Simulation summary

crystal; space group; theory; remark; result
Cu4CdZnO8; F-43m; Boltzmann equation in r2SCAN; without scattering by spins; "highest-to-lowest directional ratio of lattice thermal conductivity κ_l at 300 K obtained by solving the BTE with r2SCAN force constants 1.00; κ_lat along the lowest-conductivity axis (T = 300 K, BTE, r²SCAN) 11.50 W/m-K; isotropic average of the lattice thermal conductivity tensor at 300 K (Boltzmann transport, r2SCAN meta-GGA) 11.50 W/m-K"
CrMoSe2S2; P-6m2; Boltzmann equation in r2SCAN+rVV10; without scattering by spins; "highest-to-lowest directional ratio of lattice thermal conductivity κ_l at 300 K obtained by solving the BTE with r2SCAN force constants 41.55; vdW-corrected r2SCAN phonon thermal conductivity κ_ph in the direction of poorest heat conduction at 300 K 1.50 W/m-K; isotropic average of the lattice thermal conductivity tensor at 300 K (Boltzmann transport, r2SCAN meta-GGA) 42.06 W/m-K"
Al2CS; I-42d; Boltzmann equation in r2SCAN; -; "highest-to-lowest directional ratio of lattice thermal conductivity κ_l at 300 K obtained by solving the BTE with r2SCAN force constants 1.12; κ_lat along the lowest-conductivity axis (T = 300 K, BTE, r²SCAN) 62.20 W/m-K; r2SCAN average phonon linewidth-to-frequency ratio at 300 K 0.3 %; isotropic average of the lattice thermal conductivity tensor at 300 K (Boltzmann transport, r2SCAN meta-GGA) 64.62 W/m-K"
AuAlSnTe4; P2/m; Boltzmann equation in r2SCAN+rVV10; "without scattering by electrons; metallic, and in good metals electrons carry most of the heat; the lattice part leaves out scattering by electrons, so may be too high"; "highest-to-lowest directional ratio of lattice thermal conductivity κ_l at 300 K obtained by solving the BTE with r2SCAN force constants 3.08; κ_lat along the lowest-conductivity axis (T = 300 K, BTE, r²SCAN) 0.61 W/m-K; isotropic average of the lattice thermal conductivity tensor at 300 K (Boltzmann transport, r2SCAN meta-GGA) 1.07 W/m-K"